Mg₂Zr₃NiIr₂Al (Amm2, orthorhombic)
functional: r²SCAN
zz component of the Mg electric-field-gradient tensor in its principal axis system: 0.64 ×10²¹ V/m²
EFG asymmetry (Mg): 0.77
modulus of the magnesium nuclear quadrupole coupling e²Qq/h: 3.06 MHz
highest Mg NQR frequency: 0.841 MHz
zz component of the Ni electric-field-gradient tensor in its principal axis system: 2.10 ×10²¹ V/m²
EFG asymmetry (Ni): 0.69

ordered Cs₀.₆₂₅Rb₀.₃₇₅F (R3̄m, rhombohedral)
functional: r²SCAN
distance to the convex hull: 8 meV/atom
atomisation energy per atom: 3.65 eV/atom
ρ: 4.39 g/cm^3